Computed values

HSE06 on r2SCAN+rVV10 geometries run on halite-type ZnO with magnesium replacing 50% of the host cations, stress-free, one quasi-random Zn24Mg24O48 cell (remark: the same calculation in r2SCAN+rVV10 missed its lab check) finished: relative energy with respect to the wurtzite phase = 40.6 meV per formula unit
optB88-vdW//rev-vdW-DF2 run on the reaction CH2CNH* → CH2CN* + H* on Si-terminated TaSi2(10-12) (remark: not checked against measurements) finished: reaction energy with each species adsorbed separately = 0.18 eV
r2SCAN+rVV10 run on a-SiO2 surface at a coverage of 4.1 OH/nm², band of the torsion of OH bonded to Si (one mode per cell) at the reacting site after the step O-H* + O-Hf(C5H5)(NMe2)2* → (O)2Hf(C5H5)(NMe2)* + HNMe2 (earlier: HfCp(NMe2)3 binds at O-H and loses NMe2 as HNMe2), 1.5 nm² cell (remark: such values missed their lab check in r2SCAN+rVV10; one small patch, and a learned potential made the glass; the product may have lower forms) finished: harmonic frequency = 810 1/cm, harmonic frequency of the deuterated isotopologue (D replacing H) = 586 1/cm
B2GP-PLYP-D3(BJ)//ωB97X-D3(BJ) run on gas-phase HfF2⁺ production via e⁻ + HfF2(NH2) → HfF2⁺ + NH2 + 2e⁻ (remark: not checked against measurements) finished: thermodynamic threshold (T = 0 K) = 12.10 eV